Calculated properties

We ran rev-vdW-DF2 on substitutional Ti replacing one N atom in the outermost plane of the N-terminated ε-TaN(10-11) surface (Ti displaced from the lattice site after relaxation) (remark: magnetic, but relaxed without spin) and found that its distance from Ti to the nearest Ta is 2.62 Å.